DFT results

Rb2PdF6 [Fm-3m] / LDA (VWN) / computed smallest valence-to-conduction band gap at the same k-point: 2.179 eV